Simulation summary

At the PET-OMat-S (machine-learned potential) level, cubic CsHgCl$_{3}$ shows a shear modulus (Hill average) of 10.70 GPa, a Young's modulus (Hill average) of 28.39 GPa, an elastic constant C11 of 44.87 GPa, an elastic constant C12 of 18.33 GPa, an elastic constant C44 of 9.27 GPa and a Poisson's ratio (Hill average) of 0.326.